Computed values

crystal & functional & result \\
\hline
Fm-3m MgO (100) on R-3m Cs2O (10-14), coincidence cell 3 & r2SCAN+rVV10 & work of separation W_sep 0.595 J m⁻²; shortest film–substrate distance 2.07 Å; interface dipole 2.46 eV \\
Fm-3m ScS (100) on R-3m PtCoO2 (01-12) & r2SCAN+rVV10 & work of separation W_sep 2.28 J m⁻²; shortest film–substrate distance 1.98 Å; contact potential difference (CPD) -2.20 eV \\
F-43m ErNiSb (100) on P4/nmm SnO (001) & r2SCAN+rVV10 & work of separation W_sep 1.06 J m⁻²; shortest film–substrate distance 2.51 Å; interface dipole -0.280 eV \\
R-3m Ba2PCl (01-12) on P63/mmc Na3As (10-10) & r2SCAN+rVV10 & work of separation W_sep 0.711 J m⁻²; shortest film–substrate distance 2.72 Å; interface dipole -1.33 eV \\